Simulation summary

formula & system & theory & remark & activation energy of the reaction from the adsorbed state, from the local Arrhenius slope at 250 °C [eV] & log10(A / s⁻¹) for the reaction from the adsorbed state at 250 °C & log10(k/s⁻¹) from the adsorbed state at 250 °C & log10 of the rate constant of the reverse reaction in s⁻¹ at 250 °C & log10 of the forward turnover frequency in s⁻¹ at 250 °C, neglecting the reverse reaction \\
\hline
monoclinic HfO2(-111) hydroxylated to 2.3 OH/nm² at terminal sites and 2.3 OH/nm² at bridging sites & reaction Ru(tmm)(CO)3 → RuC7H6O3* (in which the surface's O-H bond parts; Ru(tmm)(CO)3 = tricarbonyl(trimethylenemethane)ruthenium) at a full inhibitor layer of (dimethylamino)trimethylsilane (bound by SiMe3(NMe2) + H* → SiC3H9* + C2H7N; 3.1 per nm²), less one molecule per cell,, 10 Pa gas pressure, 1.31 nm² cell & transition-state theory on r²SCAN+rVV10 & not checked against measurements; the reference layer relaxed to a lower form; with estimated vibrations & 0.92 & 13.1 & 4.2 & 4.9 & -4.9 \\